Calculated properties

[ωB97M-V/SMD//B3LYP-D4] oxidation of the Si–Ge bond in the SiGe cluster model SiHF₂-GeH₃ by H₂O₂ in aqueous solution, reactants plus 3 explicit H2O, etchant conc. 1 M, multistep oxidative route (remark: this method missed its lab check): electronic complexation energy (reactant complex minus separated reactants) = -25.7 kJ/mol, Eel(TS1) − Eel(separated reactants) for Si–O bond formation with H transfer = -16.2 kJ/mol, electronic energy of the intermediate adduct with respect to the isolated reactants = -22.0 kJ/mol, electronic energy of the second transition state relative to the separated reactants (Ge-O forms, Si-Ge breaks, O-O breaks and H transfer) = 8.5 kJ/mol, ΔE_elec of the product complex vs. separated reactants = -509.8 kJ/mol
[ωB97M-V/SMD//B3LYP-D4] aqueous-phase Si-C bond scission by acidic hydrolysis (H₃O⁺) in the Si(OH)₃-CH₂SiH₃ cluster model of SiC or SiCO, reactants plus 6 explicit H2O, etchant conc. 1 M, direct non-adduct route (remark: this method missed its lab check; probably too high, as the hydronium must stay beside the bond): electronic complexation energy (reactant complex minus separated reactants) = -49.5 kJ/mol, electronic energy of the first transition state relative to the separated reactants (H transfer) = 104.8 kJ/mol, electronic energy of the intermediate relative to the separated reactants (with the bond whole) = 79.8 kJ/mol, electronic energy of the second transition state relative to the separated reactants (Si-O forms and Si-C breaks) = 83.3 kJ/mol, ΔE_elec of the product complex vs. separated reactants = -116.9 kJ/mol
[ωB97M-V/SMD//B3LYP-D4] aqueous cleavage of the Ge-S bond of Ge(OH)3-SGeH3 (a cluster model of sulfur-passivated germanium) by F⁻, plus 3 explicit H2O, etchant conc. 1 M, proceeding associatively (remark: this method missed its lab check): electronic complexation energy (reactant complex minus separated reactants) = -60.7 kJ/mol, electronic energy of the Ge–F bond-forming first transition state with respect to the separated reactants = -42.3 kJ/mol, electronic energy of the intermediate adduct with respect to the isolated reactants = -62.8 kJ/mol, electronic energy ΔE of the second TS (rupture of the Ge–S bond) measured from the separated reactants = -29.6 kJ/mol, ΔE_elec of the product complex vs. separated reactants = -35.5 kJ/mol
[ωB97M-V/SMD//B3LYP-D4] Al-O bond-breaking reaction in wet etching of Al silicate by aqueous HCl (cluster model Al(OH)₂(H₂O)-OSi(OH)₃), reactants plus 3 explicit H2O, preformed etchant complex conc. 1 M, incoming group attaches to the metal first (remark: this method missed its lab check; includes the metal's uptake of water; the metal may hold too few waters; forms with a further bridge, which can be much lower, were left out): electronic complexation energy (reactant complex minus separated reactants) = -95.4 kJ/mol, electronic energy of the Al–Cl bond-forming first transition state with respect to the separated reactants = -82.6 kJ/mol, electronic energy of intermediate I1 (bond retained, non-aqua ligand newly attached to the metal) measured from the separated-reactant limit = -91.4 kJ/mol, ΔE(TS2, H transfer) relative to separated reactants = -58.3 kJ/mol, electronic energy of the second intermediate (bond intact, new non-water ligand on the metal) relative to separated reactants = -68.7 kJ/mol, electronic energy change from the separated reactants to transition state 3 (Al-O bond dissociation) = -62.0 kJ/mol
[ωB97M-V/SMD//B3LYP-D4] aqueous Si–H cleavage reaction between NH₃ and Si(OSiH₃)₃-H (a molecular model of the native oxide layer on Si), plus 3 explicit H2O, etchant conc. 1 M, proceeding associatively (remark: this method missed its lab check): electronic complexation energy (reactant complex minus separated reactants) = -26.0 kJ/mol, electronic energy of the first transition state relative to the separated reactants (Si-N forms and Si-O forms) = 19.4 kJ/mol, electronic energy of the intermediate adduct with respect to the isolated reactants = -21.4 kJ/mol, electronic energy of the second transition state relative to the separated reactants (Si-H breaks and 3 H transfers) = 51.9 kJ/mol, ΔE_elec of the product complex vs. separated reactants = -98.9 kJ/mol
[ωB97M-V/SMD//B3LYP-D4] the aqueous cleavage of the Si-O bond of Si(OH)2F-OSiH3 (a cluster model of SiO2) by H2SO4, 3 further explicit waters, etchant at 1 mol/L, its parts already together, associative path (remark: this method missed its lab check): electronic complexation energy (reactant complex minus separated reactants) = -46.2 kJ/mol, electronic energy of the Si–O bond-forming first transition state with respect to the separated reactants = -29.8 kJ/mol, electronic energy ΔE of the first intermediate (an adduct) with the separated reactants as zero = -33.3 kJ/mol, ΔE(TS2, H transfer) relative to separated reactants = 3.5 kJ/mol, electronic energy of the second intermediate (adduct) relative to the isolated reactants = -11.5 kJ/mol, electronic energy change from the separated reactants to transition state 3 (Si-O bond dissociation) = -5.0 kJ/mol
[ωB97M-V/SMD//B3LYP-D4] aqueous cleavage of the Si-N bond of Si(OH)3-NH2 (a cluster model of silicon nitride) by water (helped by acetic acid), plus 3 explicit H2O, etchant conc. 1 M, proceeding associatively (remark: this method missed its lab check): electronic complexation energy (reactant complex minus separated reactants) = -57.1 kJ/mol, Eel(TS1) − Eel(separated reactants) for Si–O bond formation with H transfer = -49.5 kJ/mol, electronic energy of the intermediate adduct with respect to the isolated reactants = -83.3 kJ/mol, electronic energy ΔE of the second TS (rupture of the Si–N bond) measured from the separated reactants = -60.9 kJ/mol, ΔE_elec of the product complex vs. separated reactants = -120.5 kJ/mol